DFT results

According to rev-vdW-DF2, the band of the Si-O stretch of OH bonded to Si (mixed with the bend of OH bonded to Si; motion of the slab's own bonds; the higher in wavenumber of 2 such; one mode per cell) at the reacting site after the step O-H* + HfCl4 → O-HfCl3* + HCl on a-SiO2 (4.1 OH/nm²) (1.5 nm² cell) (remark: one small patch, and a learned potential made the glass; the product may have lower forms) has a mean bond distance of the stretching bonds of 1.603 Å.